{"compound": "orthorhombic PbHf3O", "space_group": "Cmcm", "system": "(010) biaxial strain, ε = -3%", "method": "r2SCAN", "maximum first-shell bond length around hafnium [Å]": 2.334, "lattice strain perpendicular to the (010) planes [%]": 3.734}
{"compound": "tetragonal GaNi5As", "space_group": "P4/mmm", "system": "constrained to the Ni5MgAs lattice", "method": "LDA", "electronic density of states near the Fermi level (within about 0.2 eV) [states/eV per atom]": 0.253}
{"compound": "orthorhombic VMg2O3", "space_group": "Immm", "system": "uniaxially strained by +2% along [010]", "method": "r2SCAN", "hole eff. mass (directional harmonic avg.) [m0]": 3.290, "highest spin moment of any atom [Bohr magnetons]": 2.526, "energy relative to the unstrained structure [meV atom⁻¹]": 3.436, "stress along the uniaxial loading direction (positive for tension) [GPa]": 5.859}
{"compound": "trigonal GaSc2F9", "space_group": "P-3m1", "system": "uniaxially strained by -1.2% along [0001]", "method": "HSE06", "atomic volume [Å3/atom]": 15}